Calculations on MgNi2Al3 (P4/mmm) with r2SCAN meta-GGA yield a formation enthalpy of -0.43 eV/atom.

Calculations on F8Fr4Rb3 (C2/m) with r2SCAN meta-GGA yield a formation enthalpy of -2.58 eV/atom.

Calculations on DyHoMgS4 (Imma) with r2SCAN meta-GGA yield a formation enthalpy of -2.19 eV/atom.

With r2SCAN meta-GGA, we obtain for K3GaF6 (P21/c) a formation enthalpy of -3.06 eV/atom.

With r2SCAN meta-GGA, we obtain for Al3B10Mg2 (P6/mmm) a formation enthalpy of -0.16 eV/atom.

With r2SCAN meta-GGA, we obtain for Cs2F6PbPd (Fm-3m) a formation enthalpy of -2.42 eV/atom.

With r2SCAN+rVV10, we obtain for CrS2 (P-3m1) a formation enthalpy of -0.76 eV/atom.

With r2SCAN meta-GGA, we obtain for FeIr4ZnGa2 (P4/mmm) a formation enthalpy of -0.39 eV/atom.

With r2SCAN+rVV10, we obtain for BrNpO2 (P2_1/m) a formation enthalpy of -2.72 eV/atom.

With r2SCAN meta-GGA, we obtain for Na2PaS4Sc (P2/m) a formation enthalpy of -1.84 eV/atom.

Calculations on F5Li7O (Cmcm) with r2SCAN meta-GGA yield a formation enthalpy of -2.85 eV/atom.

With r2SCAN meta-GGA, we obtain for AgFO2Sr2 (R-3m) a formation enthalpy of -2.53 eV/atom.

Calculations on HoNi10Si2 (P4/nmm) with r2SCAN meta-GGA yield a formation enthalpy of -0.42 eV/atom.

Calculations on Os4P12U (Im-3) with r2SCAN meta-GGA yield a formation enthalpy of -0.65 eV/atom.

Calculations on Ba5Sr4In4 (Cm) with r2SCAN meta-GGA yield a formation enthalpy of -0.40 eV/atom.

Calculations on BaSb2Sn2 (I4/mmm) with r2SCAN+rVV10 yield a formation enthalpy of -0.45 eV/atom.